Within HSE06 hybrid DFT, Ti2Ag in I4/mmm (-0.75% uniaxial strain along [001]) is found to have a density of states within about 0.2 eV of the Fermi energy of 0.369 states/eV per atom, an average Fermi velocity of 5.360 10⁵ m/s, an E$_{strain}$ of 0.198 meV atom⁻¹ and a uniaxial normal stress (compression negative) of -0.343 GPa.
Pb$_{2}$FeNbO$_{6}$ in Fm-3m was studied in MS0 (remark: not the ground state), where its net magnetic moment μ equals 0.10 Bohr magnetons per atom.
Li$_{4}$Sr$_{4}$Bi$_{3}$Sb in I4mm (uniaxially strained by +0.75% along [100]) was studied in BLYP+D3(BJ) (remark: doubtful), where its directional harmonic mean hole mass ⟨1/m$_{h}$*⟩⁻¹ equals 0.202 mₑ.
Within r2SCAN meta-GGA, SrCu$_{2}$O$_{3}$ in Pmmn (uniaxially strained by -3% along [001]) is found to have a calculated bandgap of 0.00 eV.
Fr9SbAs2 in Immm was studied in HSE06 hybrid DFT, where its mean atomic volume equals 49.8 A^3/atom.
cubic perovskite TlNiF$_{3}$ in Pm-3m (-1% (110) biaxial strain) was studied in Hartree-Fock (remark: doubtful: the result may have an error that comes from the set-up or the analysis), where its largest local magnetic moment (spin contribution) equals 1.916 μB.
Within GGA-PBEsol, CaYPTe in R3m is found to have a formation enthalpy of -1.56 eV per atom.
Within vdW-DF, BaCa$_{2}$Cu$_{2}$Ga$_{2}$ in R-3m (remark: doubtful: it relaxed to a cell whose proportions differ from the given one's by over 8%) is found to have a density of states within about 0.2 eV of the Fermi energy of 0.793 states/eV per atom.
CuGaSiTe$_{4}$ in I-4 (cell parameters taken from CuInSiTe$_{4}$) was studied in GGA-PBEsol, where its directional harmonic mean hole mass ⟨1/m$_{h}$*⟩⁻¹ equals 0.268 mₑ, its Hill-averaged shear modulus G$_{H}$ equals 18.20 GPa, its Young's modulus (Voigt–Reuss–Hill average) equals 44.29 GPa, its single-crystal elastic constant C11 equals 44.55 GPa and its single-crystal elastic constant C12 equals 10.88 GPa.
4H-zinc sulfide in P6$_{3}$mc (+1.8% [0001]/[1-100] shear strain) was studied in DFT-LDA, where its calculated smallest direct gap equals 1.816 eV. Experimentally, unstrained ZnS (4H, P63mc) has a band gap of 3.85 eV.
Within r2SCAN meta-GGA, BaCuTeO$_{6}$ in P-31m is found to have a formation enthalpy of -1.19 eV per atom.
Within DSH, C$_{6}$H$_{12}$N$_{2}$PdS$_{4}$ in P-1 (-2% (100) biaxial strain) is found to have a calculated bandgap of 4.87 eV.
Within r2SCAN meta-GGA, copper molybdate in Cmcm (uniaxially strained by +0.8% along [100]) is found to have a net magnetic moment μ of 0.17 Bohr magnetons per atom.
BaSn2Te3 in P-3m1 was studied in r2SCAN meta-GGA, where its formation enthalpy equals -0.83 eV per atom.
Ba$_{7}$Al$_{3}$O$_{2}$ in Cmmm was studied in r2SCAN meta-GGA, where its mean atomic volume equals 32.6 A^3/atom.
Within GGA-PBEsol, FeCo3Au3 in Cm is found to have a net magnetic moment μ of 1.11 Bohr magnetons per atom.
Within MS-B86bl, BaRhIrSn$_{2}$ in P4/nmm (remark: doubtful: the k-mesh, or the interpolation on it, may be too coarse) is found to have a density of states within about 0.2 eV of the Fermi energy of 0.651 states/eV per atom.
ordered Mg$_{0.5}$Zn$_{0.5}$CN$_{2}$ in R-3m was studied in r2SCAN meta-GGA, where its mean atomic volume equals 10.7 A^3/atom.
Within rSCAN, CrFeIr$_{2}$ in Pmmm (remark: doubtful: it includes the strain energy of another functional's geometry) is found to have a formation enthalpy of -0.10 eV per atom.
Within SevenNet-l3i5 (machine-learned potential), Hf$_{3}$Ta$_{2}$VN$_{6}$ in P3m1 is found to have a frequency of the lowest Γ-point optical mode (negative values denote imaginary frequencies) of 53.99 cm^-1.
ScCr$_{2}$AlO$_{6}$ in R3 (uniaxially strained by +0.8% along [0001]) was studied in HSE06 hybrid DFT, where its net magnetic moment μ equals 0.60 Bohr magnetons per atom.
Ta8Nb2Pd in C2/m (-1.6% uniaxial strain along [010]) was studied in GGA-PBEsol, where its calculated bandgap equals 0.00 eV.
Within GGA-PBEsol, Sr$_{4}$PBiSe in I4mm is found to have a mean atomic volume of 36.2 A^3/atom.
Within AK13, Rb$_{2}$ZnSnTe$_{4}$ in I-42m (cell parameters taken from Rb$_{2}$CdSnTe$_{4}$) is found to have a calculated smallest direct gap of 1.717 eV.
HgInPb in C2/m was studied in PBEsol+D3(BJ), where its density of states within about 0.2 eV of the Fermi energy equals 0.450 states/eV per atom.
Within GGA-PBEsol, KLiPb2S3 in Cm is found to have a mean atomic volume of 30.4 A^3/atom.
Pt2GeSn in Fdd2 was studied in GGA-PBEsol, where its density of states within about 0.4 eV of the Fermi energy equals 0.401 states/eV per atom, its Hill-averaged shear modulus G$_{H}$ equals 42.55 GPa, its Young's modulus (Voigt–Reuss–Hill average) equals 116.8 GPa, its Poisson's ratio from the Hill-averaged bulk and shear moduli equals 0.372, its polycrystalline longitudinal sound velocity equals 3.991 km s⁻¹ and its aggregate shear-wave velocity V$_{S}$ equals 1.799 km s⁻¹.
Within r2SCAN meta-GGA, Y$_{2}$SeO$_{6}$ in I-42m (cell parameters taken from Y$_{2}$SO$_{6}$) (remark: doubtful: two programs disagree under PBEsol) is found to have a directional harmonic mean hole mass ⟨1/m$_{h}$*⟩⁻¹ of 1.831 mₑ.
YBiCu2Te4 in P2/m was studied in r2SCAN meta-GGA, where its D$_{calc}$ equals 6.700 g/cm^3, its ⟨d$_{NN}$⟩ equals 2.740 Å, its cell parameter a equals 7.095 Å, its lattice parameter b equals 4.389 Å, its c lattice constant equals 7.463 Å and its angle β between the conventional lattice vectors a and c equals 94.14 degrees.
Sc$_{2}$CrNi$_{9}$ in P4/mmm was studied in r2SCAN meta-GGA, where its D$_{calc}$ equals 7.783 g/cm^3, its ⟨d$_{NN}$⟩ equals 2.516 Å, its cell parameter a equals 3.620 Å, its c lattice constant equals 10.91 Å and its average Ni-site bond length (12 nearest neighbors) equals 2.564 Å.
Within SevenNet-0 (machine-learned potential), LiAg$_{2}$ in Fd-3m is found to have a Hill-averaged shear modulus G$_{H}$ of 17.93 GPa, a Young's modulus (Voigt–Reuss–Hill average) of 48.81 GPa, a single-crystal elastic constant C11 of 74.00 GPa, a single-crystal elastic constant C12 of 50.90 GPa, a single-crystal elastic constant C44 of 24.07 GPa and a Poisson's ratio from the Hill-averaged bulk and shear moduli of 0.361.
Within HSE06 hybrid DFT, LuAgPb in P6$_{3}$mc (remark: doubtful: it includes the strain energy of another functional's geometry) is found to have a formation enthalpy of -0.42 eV per atom.